Computed values

r2SCAN meta-GGA gives MnS in I-4m2 a directional harmonic mean hole mass ⟨1/mh*⟩⁻¹ of 1.375 mₑ, a Hill shear modulus of 19.01 GPa, a VRH Young's modulus of 51.62 GPa, a maximum local spin moment of 4.284 Bohr magnetons, a Poisson's ratio (Voigt–Reuss–Hill average) of 0.358 and a vL (polycrystal) of 5.034 km/s. In the lab, MnS (α, Fm-3m) shows an ordered moment of 5 μB (for Mn, low temperature, neutron diffraction).
rev-vdW-DF2 gives triclinic SnTeS4 in P-1 (+1% (100) biaxial strain) a directional harmonic mean hole mass ⟨1/mh*⟩⁻¹ of 1.110 mₑ, a strain-induced change in total energy of 0.841 meV per atom and a ⟨σ∥⟩ (tension positive) of 0.636 GPa.
r2SCAN+rVV10 predicts that triclinic C8H12S4 in P-1 (at 1.5 GPa) has a directional harmonic mean hole mass ⟨1/mh*⟩⁻¹ of 2.000 mₑ.
DFT-LDA predicts that LiBaSbICl5 in P1 (remark: doubtful) has a directional harmonic mean hole mass ⟨1/mh*⟩⁻¹ of 1.715 mₑ.
DFT (PBEsol) gives rhombohedral Cd3Be2Se3Te2 in R3m a directional harmonic mean hole mass ⟨1/mh*⟩⁻¹ of 0.233 mₑ.
r2SCAN meta-GGA gives orthorhombic NiMg2O4 in Cmmm (remark: doubtful) a directional harmonic mean hole mass ⟨1/mh*⟩⁻¹ of 2.674 mₑ.
DFT-LDA predicts that tetragonal ZrSr2O2S2 in I4/mmm has a directional harmonic mean hole mass ⟨1/mh*⟩⁻¹ of 0.467 mₑ, a Hill shear modulus of 59.34 GPa, a VRH Young's modulus of 148.2 GPa, a C11 of 239.7 GPa and a C12 of 82.24 GPa.
DFT (PBEsol) gives tetragonal MgSnPbSe3 in I4mm (remark: doubtful: the gap is so narrow that the bands may be inverted) a directional harmonic mean hole mass ⟨1/mh*⟩⁻¹ of 0.227 mₑ.
BEEF-vdW predicts that CaTiPb2O6 in F-43m (remark: doubtful) has a directional harmonic mean hole mass ⟨1/mh*⟩⁻¹ of 1.418 mₑ.
r2SCAN meta-GGA gives α-quartz GeO2 in P3121 (uniaxial [1-100] strain of +1.5%) (remark: doubtful: two programs disagree under PBEsol) a directional harmonic mean hole mass ⟨1/mh*⟩⁻¹ of 5.573 mₑ.
TASK predicts that KHF2 in P63/mmc (remark: doubtful) has a directional harmonic mean hole mass ⟨1/mh*⟩⁻¹ of 7.531 mₑ.
DFT-LDA predicts that monoclinic In2NaBr3 in C2/c (C2 configuration, 56% heteroatomic pairs) (remark: doubtful) has a directional harmonic mean hole mass ⟨1/mh*⟩⁻¹ of 0.783 mₑ.
r2SCAN+rVV10 gives trigonal MoWAs2Br2 in P3m1 ((0001) plane strained biaxially by +2%, remaining dimensions unchanged) a directional harmonic mean hole mass ⟨1/mh*⟩⁻¹ of 6.070 mₑ, a strain-induced change in total energy of 9.679 meV per atom and a ⟨σ∥⟩ (tension positive) of 3.713 GPa.
WC predicts that tetragonal Mg2Pb2SSe3 in P4mm (at 1.5 GPa) has a directional harmonic mean hole mass ⟨1/mh*⟩⁻¹ of 0.337 mₑ.
r2SCAN+D3(BJ)-ATM predicts that monoclinic Si2H8NO2P in P21/c (remark: doubtful) has a directional harmonic mean hole mass ⟨1/mh*⟩⁻¹ of 4.366 mₑ.
HSE06 hybrid DFT predicts that tetragonal MgAg2SiO4 in I-4 (at 2 GPa) (remark: doubtful) has a directional harmonic mean hole mass ⟨1/mh*⟩⁻¹ of 2.158 mₑ.
DFT (PBEsol) predicts that rhombohedral InCuSi2O6 in R3 (remark: doubtful: the gap is so narrow that the bands may be inverted) has a directional harmonic mean hole mass ⟨1/mh*⟩⁻¹ of 3.998 mₑ.
r2SCAN+D3(BJ) predicts that orthorhombic SiP has a directional harmonic mean hole mass ⟨1/mh*⟩⁻¹ of 0.785 mₑ.
AM05 predicts that BaBi2PdO5 in P4/mbm has a directional harmonic mean hole mass ⟨1/mh*⟩⁻¹ of 0.876 mₑ.
r2SCAN+D3(BJ) predicts that SrB2PbO6 in R-3 has a directional harmonic mean hole mass ⟨1/mh*⟩⁻¹ of 2.410 mₑ.
HSE06+D3 predicts that triclinic C6H8B2O4 in P-1 (+1.2% (010) biaxial strain) (remark: doubtful) has a directional harmonic mean hole mass ⟨1/mh*⟩⁻¹ of 1.607 mₑ.
r2SCAN meta-GGA predicts that orthorhombic AlKO2 in Pbca (remark: doubtful) has a directional harmonic mean hole mass ⟨1/mh*⟩⁻¹ of 3.976 mₑ.
r2SCAN+D3(BJ) predicts that tetragonal CSe2 in P42/mnm (remark: doubtful) has a directional harmonic mean hole mass ⟨1/mh*⟩⁻¹ of 1.185 mₑ.
HLE16 gives Ir4P4Se3S in R3 a directional harmonic mean hole mass ⟨1/mh*⟩⁻¹ of 0.464 mₑ.
N12 gives monoclinic TiCaBr5 in C2/c (remark: doubtful) a directional harmonic mean hole mass ⟨1/mh*⟩⁻¹ of 3.312 mₑ.
DFT (PBEsol) gives trigonal Al3InSbAs3 in P3m1 a directional harmonic mean hole mass ⟨1/mh*⟩⁻¹ of 0.193 mₑ, a Hill shear modulus of 31.29 GPa, a VRH Young's modulus of 80.35 GPa, a C11 of 107.3 GPa and a C12 of 43.09 GPa.
TASK predicts that NaHSe in P21/m (+0.75% shear strain between [001] and [010]) (remark: doubtful) has a directional harmonic mean hole mass ⟨1/mh*⟩⁻¹ of 0.986 mₑ.
r2SCAN meta-GGA predicts that tetragonal ordered AlAs0.25Sb0.75 in I-42m has a directional harmonic mean hole mass ⟨1/mh*⟩⁻¹ of 0.213 mₑ, a Hill shear modulus of 35.05 GPa, a VRH Young's modulus of 88.06 GPa, a C11 of 92.81 GPa and a C12 of 43.82 GPa.
DFT (PBEsol) predicts that a sheet of ordered Hf0.8Zr0.2Se2 (biaxially strained in plane by +0.75%) has a directional harmonic mean hole mass ⟨1/mh*⟩⁻¹ of 0.167 mₑ, a strain-induced change in total energy of 1.142 meV per atom and an average in-plane stress σ2D (+ tensile, − compressive) of 0.611 N/m.
DFT (PBEsol) gives tetragonal CdBa2Ge2O7 in P-421m (using the Ba2CuGe2O7 cell parameters) (remark: doubtful) a directional harmonic mean hole mass ⟨1/mh*⟩⁻¹ of 2.766 mₑ.
optB88-vdW gives hexagonal MoW2Se6 in P-6m2 (at 1.5 GPa) a directional harmonic mean hole mass ⟨1/mh*⟩⁻¹ of 0.896 mₑ.
mBJ gives rhombohedral AgNa4I5 in R-3m a directional harmonic mean hole mass ⟨1/mh*⟩⁻¹ of 1.504 mₑ.